Computed values

Formula; Case; Method; Remark; Result
Hf(CH3)2Cp2 adsorbed on Si-terminated HfSi(210) (axes b < c < a); -; r²SCAN+rVV10//rev-vdW-DF2; the same calculation in rev-vdW-DF2 missed its lab check; "Ead (negative = bound) -1.40 eV; formation energy relative to Hf(s), CH4(g) and H2(g) 10.80 eV"
N2 over fluorinated rutile TiO2(110) bearing F at 5.2 nm⁻² in terminal and 5.2 nm⁻² in bridging sites; coverage 0.87 per nm², intact; rev-vdW-DF2//r²SCAN+rVV10; "not checked against measurements; depends on the slab's thickness; the surface is metastable, as it has a lower form"; energy of adsorption, negative when adsorption is favorable -0.09 eV
Si2H6 adsorbate on a C54-type TiSi2(111) slab with Si termination and 1.7 preadsorbed C6H6 per nm²; 1.82 nm² cell; r²SCAN+rVV10//rev-vdW-DF2; "the same calculation in rev-vdW-DF2 missed its lab check on clean surfaces; an adsorbed state may be short-lived; it may split as it lands"; Ead (negative = bound) -0.69 eV
Al(CH3)3 adsorbed on Ru(10-15) precovered with 1.8 acac per nm²; 1.69 nm² cell, acac: acetylacetonate; optB88-vdW//rev-vdW-DF2; the same calculation in rev-vdW-DF2 missed its lab check on clean surfaces; Ead (negative = bound) -2.58 eV
N2H4 adsorbed on Rh(100); -; optB88-vdW//rev-vdW-DF2; the same calculation in rev-vdW-DF2 missed its lab check; "Ead (negative = bound) -1.65 eV; formation energy referenced to gas-phase NH3 and H2 0.23 eV"
AlH3(N(CH3)3) adsorbed on Al-terminated RuAl(100) precovered with 3.1 (Cp) per nm²; 1.61 nm² cell; r²SCAN+rVV10//rev-vdW-DF2; the same calculation in rev-vdW-DF2 missed its lab check on clean surfaces; Ead (negative = bound) -1.38 eV
AlH(CH3)2 on Al/Ir-terminated IrAl(110) with 9.8 preadsorbed F atoms/nm²; 1.02 nm² cell; optB88-vdW//rev-vdW-DF2; "the same calculation in rev-vdW-DF2 missed its lab check on clean surfaces; the surface itself rearranges; the layer rearranges into a higher form than its reference, and a lower one may exist; an adsorbed state may be short-lived; it may split as it lands; the layer has a lower arrangement that the search missed; the search may have missed a lower arrangement of the layer; may include a further rebuilding of the surface"; Ead (negative = bound) -3.93 eV
Sn(NMe2)4 adsorbed on hydroxylated β-Ga2O3(010), with 5.8 terminal OH and 5.8 bridging OH per nm²; coverage 0.73 per nm², intact; HSE06-D3//r²SCAN+rVV10; not checked against measurements; energy of adsorption, negative when adsorption is favorable -1.44 eV
MoO2Br on Si-terminated Mo3Si(110) with 17.7 preadsorbed Si atoms per nm²; 1.35 nm² cell; r²SCAN+rVV10//rev-vdW-DF2; "the same calculation in rev-vdW-DF2 missed its lab check on clean surfaces; the surface itself rearranges; the search may have missed a lower arrangement of the layer"; Ead (negative = bound) -4.19 eV
Al(N(CH3)2)3 adsorbed on Al-terminated θ-CuAl2(001) precovered with 8.2 Cl per nm²; 1.83 nm² cell; r²SCAN+rVV10//rev-vdW-DF2; "the same calculation in rev-vdW-DF2 missed its lab check on clean surfaces; the surface itself rearranges"; Ead (negative = bound) -0.71 eV
CH3OH on Mo(110) with 1.8 preadsorbed CH2CHCHCH2 per nm²; 1.12 nm² cell; RPBE//rev-vdW-DF2; "the same calculation in rev-vdW-DF2 missed its lab check on clean surfaces; the layer has a lower arrangement that the search missed"; "Ead (negative = bound) -0.05 eV; ΔE_ads relative to the clean surface (positive = weaker adsorption) 0.23 eV"
I adatom on Si-terminated tetragonal MoSi2(112) at a (CH3)3CN precoverage of 2.4 nm⁻²; 1.65 nm² cell; r²SCAN+rVV10//rev-vdW-DF2; the same calculation in rev-vdW-DF2 missed its lab check on clean surfaces; Ead (negative = bound) -2.60 eV